Simulation summary

monoclinic ZnAl2Te2Se2 (C2) | r²SCAN+rVV10 shifted to the HSE06 gap | n∞: 2.57 | ε∞: 6.58 | n at 589 nm: 2.76 | long-wavelength birefringence: 0.028 | optical anisotropy Δn (589 nm): 0.034 | absorption threshold for vertical transitions at α = 1 μm⁻¹: 2.76 eV
monoclinic TlAlThS4 (P21/m) | r²SCAN+rVV10 shifted to the HSE06 gap | n∞: 2.43 | ε∞: 5.92 | n at 589 nm: 2.56 | long-wavelength birefringence: 0.027 | optical anisotropy Δn (589 nm): 0.028 | Abbe's number: 15
monoclinic RbVCl6 (C2/m) | r²SCAN+rVV10 shifted to the HSE06 gap | n∞: 2.27 | ε∞: 5.17 | n at 589 nm: 3.07 | long-wavelength birefringence: 0.200 | optical anisotropy Δn (589 nm): 0.212 | absorption threshold for vertical transitions at α = 1 μm⁻¹: 1.83 eV
rhombohedral Li4Ho3YS8 (R-3m) | r²SCAN shifted to the HSE06 gap | n∞: 2.32 | ε∞: 5.39 | n at 589 nm: 2.44 | long-wavelength birefringence: 0.094 | optical anisotropy Δn (589 nm): 0.115 | Abbe's number: 15
Y2Ti2O5Se2 (I4/mmm) | r²SCAN shifted to the HSE06 gap | n∞: 2.50 | ε∞: 6.27 | n at 589 nm: 2.83 | long-wavelength birefringence: 0.109 | optical anisotropy Δn (589 nm): 0.202 | absorption threshold for vertical transitions at α = 1 μm⁻¹: 2.10 eV
triclinic C18H18GeSn (P-1) | r²SCAN+rVV10 shifted to the HSE06 gap | n∞: 1.82 | ε∞: 3.30 | n at 589 nm: 1.87 | long-wavelength birefringence: 0.134 | optical anisotropy Δn (589 nm): 0.148 | Abbe's number: 23
orthorhombic Ag2GeO4 (Fddd) | r²SCAN shifted to the HSE06 gap | n∞: 2.92 | ε∞: 8.54 | n at 589 nm: 5.37 | long-wavelength birefringence: 1.199 | optical anisotropy Δn (589 nm): 4.045 | absorption threshold for vertical transitions at α = 1 μm⁻¹: 1.57 eV
monoclinic C14H14N2O6Sn (C2/c) | r²SCAN+rVV10 shifted to the HSE06 gap | n∞: 1.77 | ε∞: 3.15 | n at 589 nm: 1.82 | long-wavelength birefringence: 0.337 | optical anisotropy Δn (589 nm): 0.388 | Abbe's number: 21
triclinic C15H14N2OS2 (P-1) | r²SCAN+rVV10 shifted to the HSE06 gap | n∞: 1.87 | ε∞: 3.48 | n at 589 nm: 1.95 | long-wavelength birefringence: 0.384 | optical anisotropy Δn (589 nm): 0.483 | Abbe's number: 11
monoclinic RbTlGeSeS2 (C2/m) | r²SCAN+rVV10 shifted to the HSE06 gap | n∞: 2.36 | ε∞: 5.58 | n at 589 nm: 2.56 | long-wavelength birefringence: 0.127 | optical anisotropy Δn (589 nm): 0.135 | absorption threshold for vertical transitions at α = 1 μm⁻¹: 2.75 eV
Ca5Si2Te2 (Cmce) | r²SCAN+rVV10 shifted to the HSE06 gap | n∞: 3.06 | ε∞: 9.37 | n at 589 nm: 3.80 | long-wavelength birefringence: 0.130 | optical anisotropy Δn (589 nm): 0.232 | absorption threshold for vertical transitions at α = 1 μm⁻¹: 1.63 eV
Hf2Pd2GaBi (I-42d) | r²SCAN shifted to the HSE06 gap + SOC | n∞: 4.44 | ε∞: 19.7 | n at 589 nm: 4.97 | long-wavelength birefringence: 0.021 | optical anisotropy Δn (589 nm): 0.258 | absorption threshold for vertical transitions at α = 1 μm⁻¹: 1.09 eV
orthorhombic Na4Ba3As4 (Immm) | r²SCAN+rVV10 shifted to the HSE06 gap | n∞: 2.84 | ε∞: 8.07 | n at 589 nm: 3.30 | long-wavelength birefringence: 0.171 | optical anisotropy Δn (589 nm): 0.128 | absorption threshold for vertical transitions at α = 1 μm⁻¹: 0.84 eV
tetragonal Ca2GeSiN4 (I-4) | r²SCAN shifted to the HSE06 gap | n∞: 2.16 | ε∞: 4.66 | n at 589 nm: 2.21 | long-wavelength birefringence: 0.054 | optical anisotropy Δn (589 nm): 0.052 | Abbe's number: 30
monoclinic C16H18FNO2 (C2) | r²SCAN+rVV10 shifted to the HSE06 gap | n∞: 1.67 | ε∞: 2.79 | n at 589 nm: 1.70 | long-wavelength birefringence: 0.093 | optical anisotropy Δn (589 nm): 0.102 | Abbe's number: 29
Na2FeAlSi4O12 (C2) | r²SCAN+U shifted to the HSE06 gap | n∞: 1.68 | ε∞: 2.84 | n at 589 nm: 1.71 | long-wavelength birefringence: 0.018 | optical anisotropy Δn (589 nm): 0.022 | Abbe's number: 43
K3Sc2US6 (C2/m) | r²SCAN shifted to the HSE06 gap | n∞: 2.59 | ε∞: 6.70 | n at 589 nm: 1.99 | long-wavelength birefringence: 0.615 | optical anisotropy Δn (589 nm): 0.407 | absorption threshold for vertical transitions at α = 1 μm⁻¹: 1.03 eV
monoclinic Bi3SbSe6 (P21/m) | r²SCAN+rVV10 shifted to the HSE06 gap | n∞: 3.86 | ε∞: 14.9 | n at 589 nm: 5.06 | long-wavelength birefringence: 0.360 | optical anisotropy Δn (589 nm): 0.985 | absorption threshold for vertical transitions at α = 1 μm⁻¹: 1.30 eV
WMoTe2Se2 (P3m1) | r²SCAN shifted to the HSE06 gap + SOC | n∞: 3.71 | ε∞: 13.8 | n at 589 nm: 4.58 | long-wavelength birefringence: 0.784 | optical anisotropy Δn (589 nm): 1.274 | absorption threshold for vertical transitions at α = 1 μm⁻¹: 1.47 eV
triclinic C18H18FNO (P-1) | r²SCAN+rVV10 shifted to the HSE06 gap | n∞: 1.75 | ε∞: 3.06 | n at 589 nm: 1.79 | long-wavelength birefringence: 0.241 | optical anisotropy Δn (589 nm): 0.273 | Abbe's number: 25
TlPuO2(CO3) (P63/mmc) | r²SCAN shifted to the HSE06 gap | n∞: 1.84 | ε∞: 3.39 | n at 589 nm: 1.86 | long-wavelength birefringence: 0.166 | optical anisotropy Δn (589 nm): 0.173 | Abbe's number: 52
rhombohedral Li2Cd2SbP (R3m) | r²SCAN shifted to the HSE06 gap | n∞: 3.34 | ε∞: 11.2 | n at 589 nm: 3.78 | long-wavelength birefringence: 0.043 | optical anisotropy Δn (589 nm): 0.191 | absorption threshold for vertical transitions at α = 1 μm⁻¹: 0.50 eV
monoclinic Ba3Sn2MoO9 (C2/m) | r²SCAN+U shifted to the HSE06 gap | n∞: 2.11 | ε∞: 4.44 | n at 589 nm: 2.17 | long-wavelength birefringence: 0.052 | optical anisotropy Δn (589 nm): 0.065 | absorption threshold for vertical transitions at α = 1 μm⁻¹: 3.21 eV
orthorhombic AuCrGeS3 (Cmcm) | r²SCAN shifted to the HSE06 gap | n∞: 3.61 | ε∞: 13.0 | n at 589 nm: 4.50 | long-wavelength birefringence: 0.251 | optical anisotropy Δn (589 nm): 0.349 | absorption threshold for vertical transitions at α = 1 μm⁻¹: 1.33 eV
orthorhombic NH4NaSO4·2H2O (P212121) | r²SCAN+rVV10 shifted to the HSE06 gap | n∞: 1.48 | ε∞: 2.19 | n at 589 nm: 1.49 | long-wavelength birefringence: 0.032 | optical anisotropy Δn (589 nm): 0.033 | Abbe's number: 85 [experiment: refractive index = 1.452 (lecontite, at 589 nm, middle principal value)]
CsMgAsO4 (R-3) | r²SCAN shifted to the HSE06 gap | n∞: 1.65 | ε∞: 2.72 | n at 589 nm: 1.67 | long-wavelength birefringence: 0.005 | optical anisotropy Δn (589 nm): 0.005 | Abbe's number: 56
AgC4O2Br2 (P21/c) | r²SCAN+rVV10 shifted to the HSE06 gap | n∞: 1.95 | ε∞: 3.81 | n at 589 nm: 2.01 | long-wavelength birefringence: 0.157 | optical anisotropy Δn (589 nm): 0.178 | Abbe's number: 22
monoclinic Tl3La2YS6 (C2/m) | r²SCAN+rVV10 shifted to the HSE06 gap | n∞: 2.54 | ε∞: 6.43 | n at 589 nm: 2.71 | long-wavelength birefringence: 0.030 | optical anisotropy Δn (589 nm): 0.040 | absorption threshold for vertical transitions at α = 1 μm⁻¹: 3.27 eV
monoclinic Ag3Sc3HfS8 (C2/m) | r²SCAN shifted to the HSE06 gap | n∞: 2.63 | ε∞: 6.93 | n at 589 nm: 2.88 | long-wavelength birefringence: 0.107 | optical anisotropy Δn (589 nm): 0.131 | absorption threshold for vertical transitions at α = 1 μm⁻¹: 2.55 eV
orthorhombic C6H6N4Ni (Pbcn) | r²SCAN+rVV10 shifted to the HSE06 gap | n∞: 1.76 | ε∞: 3.11 | n at 589 nm: 1.79 | long-wavelength birefringence: 0.062 | optical anisotropy Δn (589 nm): 0.068 | Abbe's number: 39
monoclinic RbCrP2Se4S3 (C2) | r²SCAN+rVV10 shifted to the HSE06 gap | n∞: 2.44 | ε∞: 5.96 | n at 589 nm: 2.66 | long-wavelength birefringence: 0.179 | optical anisotropy Δn (589 nm): 0.266 | absorption threshold for vertical transitions at α = 1 μm⁻¹: 2.65 eV
RbIn3Br4 (Cmmm) | r²SCAN+rVV10 shifted to the HSE06 gap | n∞: 2.20 | ε∞: 4.82 | n at 589 nm: 2.47 | long-wavelength birefringence: 0.003 | optical anisotropy Δn (589 nm): 0.077 | absorption threshold for vertical transitions at α = 1 μm⁻¹: 2.10 eV